compound  symmetry  case  method  remark  result
triclinic Ge4Se3S  P-1  missing Se atom (v_Se), site 2i at 0.3 0.3 0.35  HSE  further charges may be stable  ε(0/2+) − Ev 0.64 eV; Ec − ε(0/2+) 0.83 eV; acceptor ionization energy (-/0) 0.88 eV; Ec − ε(-/0) 0.58 eV; ε(2-/-) − Ev 0.96 eV; Ec − ε(2-/-) 0.50 eV
LiSr3SbO6  R-3c  (01-12) surface, ending in half a plane of LiSr over O, from the bulk band edges  r²SCAN  -  electron affinity -0.41 eV